Crystal, Symmetry, System, Method, Remark, Specific surface energy [J m-2]
hexagonal FeAl6Si2 (10-10), P-62m, 5.8 Å slab, MACE-MPA-0 (machine-learned potential), -, 0.91
ZrTi6Ge4, R-3m, "(0001) surface, 7.0 Å film", DFT-PBEsol, -, 1.92
cubic MgTi4O8 (001), F-43m, 12.6 Å slab, PET-OMat-S (machine-learned potential), -, 0.65
tetragonal Sc2SnO2 (100), I4/mmm, 3.6 Å slab, DFT-HSE06, doubtful: it includes the strain energy of another functional's geometry, 0.90
orthorhombic TaNb2Ru5 (100), Pbam, 5.4 Å slab, DFT-r2SCAN, -, 2.94
Rh2Pt5, C2/m, "(001) surface, 6.1 Å film", DFT-r2SCAN, -, 2.20
tetragonal CaScTaIr2 (100), I-4m2, 6.5 Å slab, HSE12s, doubtful: it includes the strain energy of another functional's geometry, 1.68
tetragonal ordered Ga0.2Al0.8N (100), I-4, 7.0 Å slab, DFT-HSE06, -, 4.29
pyrite-type platinic oxide (001), -, 7.4 Å slab, SevenNet-l3i5 (machine-learned potential), -, 1.33
orthorhombic ordered Hf0.5Ti0.5NbO4 (100), Imm2, 10.1 Å slab, r2SCAN+rVV10, doubtful: a label or description may not fit the structure that was computed, 1.10
monoclinic Y3Te2S2 (001), C2/m, 21.5 Å slab, HSEsol, doubtful: it includes the strain energy of another functional's geometry, 0.42
NbMo2, P-3m1, "(10-10) surface, 11.6 Å film", DFT-r2SCAN, -, 3.02
orthorhombic Y2Ni2Ga (010), Immm, 5.3 Å slab, DFT-PBEsol, -, 1.51
trigonal PtAu2 (10-10), P-3m1, 12.2 Å slab, EAM (force field), -, 0.62
α-GaBr2, Pnna, "(001) surface, 5.0 Å film", SevenNet-0 (machine-learned potential), -, 0.00
tetragonal ScAlGe (100), P4/nmm, 7.7 Å slab, DFT (LDA), doubtful: it includes the strain energy of another functional's geometry, 1.41
PtCu3, I4/mmm, "(100) surface, 5.6 Å film", PET-OMat-S (machine-learned potential), -, 1.72
hexagonal CaVB4 (11-20), P6/mmm, 6.1 Å slab, PET-MAD-S 1.6 (machine-learned potential), -, 2.23
trigonal SrAl2H2 (11-20), P-3m1, 6.8 Å slab, DFT-PBEsol, -, 1.14
BaScCuSe3, P21/m, "(010) surface, 6.0 Å film", DFT-r2SCAN, -, 0.70
tetragonal NiAu2 (110), I4/mmm, 4.0 Å slab, PBEsol+SOC, -, 1.57
trigonal LaAu2ZnGa2 (11-20), P-3m1, 8.8 Å slab, PET-MAD-S 1.6 (machine-learned potential), -, 1.01
tetragonal ordered Hf0.5Zr1.5Au (110), P4mm, 9.2 Å slab, r2SCAN+rVV10+SOC, doubtful: it includes the strain energy of another functional's geometry, 2.12
tetragonal RuIrO4 (110), I4_1md, 6.7 Å slab, optPBE-vdW, doubtful: it includes the strain energy of another functional's geometry, 1.97
tetragonal Sr2Pt4Si3 (100), I-4m2, 8.3 Å slab, r2SCAN+D3(BJ)-ATM, doubtful: it includes the strain energy of another functional's geometry, 1.32
monoclinic MoIr4Cu3Al4 (100), C2, 4.1 Å slab, DFT-PBEsol, -, 2.51
InGa4NAs4, Cm, "(010) surface, 7.8 Å film", vdW-DF3-opt1, doubtful: it includes the strain energy of another functional's geometry, 0.59
orthorhombic In2AlN2P (010), Imm2, 5.0 Å slab, mBEEF, doubtful: it includes the strain energy of another functional's geometry, 0.20
monoclinic In2ZrCl6 (001), C2/m, 17.2 Å slab, DFT-HSE06, doubtful: it includes the strain energy of another functional's geometry, -0.01
orthorhombic KNaPdSe2 (110), Cmc2_1, 3.6 Å slab, WC, doubtful: it includes the strain energy of another functional's geometry, 0.62
monoclinic Cs2Al2P2S (010), C2/m, 5.9 Å slab, r2SCAN+SOC, -, 0.49
Fe4Co3PtNi2, Amm2, "(010) surface, 3.6 Å film", HISS, doubtful: it includes the strain energy of another functional's geometry, 1.60